With HSEsol, we obtain for ScTlRb2I6 in Fm-3m a net spin moment of 0.00 μB per atom.